Calculated properties

Calculations on a free-standing (211) film of 5 cation layers cut from antipolar orthorhombic (Pbca) Hf0.5Zr0.5O2 (indexed on a 10.0 × 5.2 × 5.1 Å cell, Hf and Zr in alternate planes, at +3% biaxial strain, bare) with r²SCAN+rVV10 (remark: not checked against measurements; it may have no barrier to the lower form; only metastable; the k-mesh can miss a band edge) yield an IE (higher-E_vac face) of 7.03 eV, an ionisation energy I measured to the lower of the slab's two vacuum levels of 6.95 eV, a depth of the conduction band minimum below the higher of the two surface vacuum levels of 2.69 eV, a χ (surface with lower E_vac) of 2.61 eV and a theoretical E_g (counting any surface states) of 4.34 eV.